Simulation summary

compound & symmetry & system & theory & remark & isotropic ⁶⁹Ga hyperfine coupling a [MHz] & axial ⁶⁹Ga hyperfine coupling b (A∥ = a + 2b) [MHz] \\
\hline
wurtzite GaN & P63mc & Cd on Ga's site next to Mg on Ga's site, charge 0, spin 1, about Cs symmetry, nucleus: Ga with 4 N at 1.90 to 1.95 Å, 3.98 Å from the atom with the most spin, mean of 2 alike & PBEsol on HSE06 geometries & the isotropic part lacks core polarization & -22.8 & 0.83 \\